crystal; system; functional; remark; result
O_i in a-In-Zn-O (In:Zn = 1:2); at a site where it rests at charge 0 as a peroxide ion, with O bonded to Zn at 1.97 Å, Zn at 2.08 Å, and O bonded to In at 2.13 Å, In at 2.23 Å, Zn at 2.42 Å; DD-PBE0; "a learned potential made the glass; not checked against measurements, and a related check on crystals missed; one site in one model"; "(0/2-) level's depth below the conduction band minimum 0.69 eV; (0/2-) level relative to the valence band maximum 2.04 eV"
F_O in amorphous In-Ga-Zn-O (In:Ga:Zn = 1:3:2); O site originally coordinated by two Ga at 1.82 and 1.83 Å and one Zn at 1.99 Å; HSE06; "a learned potential made the glass; not checked against measurements; one site in one model; the ion has left its site, so it's more like an interstitial near a neutral vacancy"; (+/-) level's depth below the conduction band minimum -0.23 eV